Calculated properties

* Ba1 I1 P1 Sr1 (R3m): r2SCAN mean electronic relative permittivity 5.173, long-wavelength refractive index (mean over directions) 2.275
* As1 Au1 Si1 (R3m): LDA mean electron effective mass 0.16 m_e
* Be1 Cd4 Se5 (I-4): HSE06 calculated band gap 1.95 eV
* Ga1 Ge1 Mn1 (P4/nmm): PBEsol+DMFT largest lasting moment of a d shell in the paramagnet 2.416 μB, largest instantaneous moment of a d shell 2.905 μB
* Al1 Ga2 Mn3 (Cmmm): PET-OMat-S (machine-learned potential) volume 13.3 Å³/atom
* Au8 Ba1 Ca1 Sr2 (C2/m): HSE06 density of states within about 0.4 eV of the Fermi level 0.298 states/eV per atom
* CaCo2Si2 (I4/mmm), +2.4% biaxial strain in the (001) plane: LDA calculated band gap 0.00 eV
* Ba2CaSnS4 (P2/m): PBEsol+D3(BJ) calculated band gap 1.42 eV